At the r2SCAN on HSE06 geometries level, F_O–La_Hf in baddeleyite-type hafnia (charge -1, spin 1/2, on the O site with 3 Hf at a mean 2.08 Å, about C1 symmetry, nucleus: Hf with 7 O at 2.05 to 2.23 Å, 3.54 Å from the atom with the most spin) (remark: this charge is never the stable one) shows a net spin within the atom's Voronoi cell of 0.013 electrons.

According to HSE06, O on C's site next to Ti on Si's site in 4H-SiC (P63mc) (4H polytype, charge -1, spin 1/2, on the hexagonal site of C and the quasi-cubic site of Si, about Cs symmetry, nucleus: Si with 3 C at 1.88 to 1.93 Å and 1 Ti at 2.61 Å, 2.61 Å from the atom with the most spin) has a net spin within the atom's Voronoi cell of 0.002 electrons, a site-projected net spin of s character (PAW sphere) of -0.008 electrons, a N_p↑ − N_p↓ in the atom's PAW sphere of -0.014 electrons and a N_d↑ − N_d↓ in the atom's PAW sphere of 0.006 electrons.